* TiSn3O8 (P3m1): LDA+U (remark: doubtful: it includes the strain energy of another functional's geometry) formation energy referenced to the P63/mmc phases of TiO2 and SnO2 -13.91 meV atom⁻¹